Crystal	Space group	Method	Incompressibility [GPa]
sodium gold carbide (NaAuC₂)	P4/mmm, no. 123	DFT (r2SCAN)	52
scandium platinum silicide (ScPt₅Si)	P4/mmm, no. 123	DFT (r2SCAN)	223